Calculated properties

rhombohedral ordered Mg0.6Hg0.4Se (R3m, No. 160) (in the Cd3Hg2Se5 lattice) was studied in HSE06 hybrid DFT, where its calculated lowest direct bandgap equals 1.178 eV.
SnGeSSe (Cm) was studied in r2SCAN meta-GGA, where its highest phonon frequency at q = 0 for the cell used in the calculation equals 237.0 cm^-1.